Calculated properties

According to r²SCAN, Ba2Nd2Co4O11 (space group Pmmm) has a M_tot (excl. 4f) of 0.00 μB per formula unit.
According to r²SCAN, perovskite PrMnO3 (remark: 4f levels left out) has a M_tot (excl. 4f) of 4 μB per formula unit, a magnetization μ₀M without 4f moments of 0.78 T and a percent spin polarization at the Fermi level excluding 4f moments of 100.